Calculated properties

At the r2SCAN level, Si4 Ti1 Zr1 (Pmmn) (remark: doubtful: it includes the strain energy of another functional's geometry) shows an E_f of -0.58 eV per atom.

According to r2SCAN, Mo1 Se1 Te1 (P63mc) (remark: doubtful: it includes the strain energy of another functional's geometry) has an E_f of -0.47 eV per atom.

At the PET-OMat-S (machine-learned potential) level, a two-dimensional (2D) nanosheet of Te4 Ti1 Zr1 (P2/m) (layer number N = 1) (remark: doubtful: it includes the strain energy of another functional's geometry) shows an E_f of -0.78 eV per atom.

According to PET-OMat-S (machine-learned potential), Cl3 Rb1 Tl1 (Fm-3m) has an E_f of -1.44 eV per atom.

At the SevenNet-l3i5 (machine-learned potential) level, ZnMnTe2 (P312) (remark: not the ground state) shows an E_f of -0.12 eV per atom.

At the PBEsol level, Cd1 Cl6 Cs2 Pb1 (P4/mmm) (remark: doubtful: it includes the strain energy of another functional's geometry) shows an E_f of -1.54 eV per atom.

At the MACE-MPA-0 (machine-learned potential) level, Ba2Pb2ZrNb3O12 (I4mm) shows an E_f of -2.60 eV per atom.

At the LDA level, Au5Ag (C2/m) (remark: doubtful: it includes the strain energy of another functional's geometry) shows an E_f of 0.01 eV per atom.

According to PET-OMat-S (machine-learned potential), NiCu2Al3 (P-3m1) has an E_f of -0.36 eV per atom.

According to r2SCAN, Al1 As2 Ga1 (P3m1) (remark: doubtful: it includes the strain energy of another functional's geometry) has an E_f of -0.54 eV per atom.

According to PBE+D3(BJ), Hf1 S2 Se2 Sn1 (Pm) has an E_f of -0.93 eV per atom.

According to MACE-MPA-0 (machine-learned potential), a two-dimensional (2D) nanosheet of Bi1 S2 Sb1 Se1 has an E_f of -0.31 eV per atom.

According to PET-OMat-S+D3(BJ) (machine-learned potential), Hf3TiS8 (P2/m) has an E_f of -1.62 eV per atom.

According to LDA, Zr2HfTiO8 (Immm) has an E_f of -3.72 eV per atom.

In experiments on HfN (Fm-3m), the formation enthalpy is -369 kJ/mol (cubic, 298 K). According to PBE, delta-HfN (remark: doubtful: it includes the strain energy of another functional's geometry) has an E_f of -1.71 eV per atom.

At the PBE level, Al2 B3 N5 (Imm2) (remark: doubtful: it includes the strain energy of another functional's geometry) shows an E_f of -1.01 eV per atom.

At the MACE-MPA-0 (machine-learned potential) level, Au1 Cu2 Hg2 I8 Na1 (F222) shows an E_f of -0.49 eV per atom.

According to PW91, Hf1 S8 Ti2 Zr1 (P1) (remark: doubtful: it includes the strain energy of another functional's geometry) has an E_f of -1.31 eV per atom.

At the r2SCAN level, Hf2 N5 Ti2 Zr1 (Imm2) shows an E_f of -1.96 eV per atom.

At the PBE level, Ag2 P2 S1 Te5 (C2) shows an E_f of 0.05 eV per atom.

At the PBEsol level, beta-MoNi4 shows an E_f of -0.10 eV per atom.

Measurements on GaTe (C2/m) find a formation enthalpy of -78 kJ/mol (298 K, calorimetry). According to rev-vdW-DF2, hexagonal GaTe (P63/mmc) has an E_f of -0.32 eV per atom.

According to PBEsol, Ga1 N3 Sc2 (Immm) has an E_f of -1.40 eV per atom.

According to r2SCAN, ScInO3 (Pna21) has an E_f of -2.82 eV per atom.

According to PET-OMat-S+D3(BJ) (machine-learned potential), As3 Ca4 Cd4 Cl4 P1 (P-6m2) has an E_f of -1.13 eV per atom.

At the TPSS level, As3 Ga2 In3 P2 (R3m) (remark: doubtful: it includes the strain energy of another functional's geometry) shows an E_f of -0.22 eV per atom.

According to SevenNet-0 (machine-learned potential), In2 Sr1 (P63/mmc) has an E_f of -0.45 eV per atom.

According to PBE+D3(BJ), Hf3S3Te2Se (P31m) has an E_f of -1.33 eV per atom.

At the optB88-vdW level, S2 Se2 Si1 Sn1 (Pm) (remark: doubtful: it includes the strain energy of another functional's geometry) shows an E_f of -0.40 eV per atom.

At the PBEsol level, Ni3 O4 (Fd-3m) shows an E_f of -0.89 eV per atom.

According to SevenNet-0 (machine-learned potential), Ge3 Se2 Sn2 Te3 (Cm) has an E_f of -0.24 eV per atom.

At the MACE-MPA-0 (machine-learned potential) level, As2 Ga1 In4 P3 (R3m) shows an E_f of -0.24 eV per atom.